DFT results

r2SCAN with HSE06 band edges run on wurtzite GaN, Ga-site Ni (NiGa) (remark: further charges may be stable) finished: FWHM at room temperature of the luminescence from hole capture by a centre of charge -1 = 0.42 eV
r2SCAN run on φ-In2Ag, pair of Ag_In and In_Ag antisite defects, charge: 0 finished: site-exchange energy for two neighboring atoms = 0.63 eV